1. SnSi7C8 (Cm, no. 8), (001) in-plane biaxial strain of -0.5%: GGA-PBEsol calculated E_g (direct) 1.141 eV
2. Y3Sc3FeSb2 (Amm2, no. 38), uniaxial [010] strain of +2%, laterally clamped: PET-OMat-S (machine-learned potential) strain-induced change in total energy 2.613 meV atom⁻¹, tension-positive uniaxial stress 1.688 GPa
3. TaWO4 (Cmmm, no. 65): GGA-PBE (remark: doubtful: it includes the strain energy of another functional's geometry) formation enthalpy -2.23 eV per atom
4. thorium brannerite (ThTi2O6): GGA-PBEsol ε_s 30.9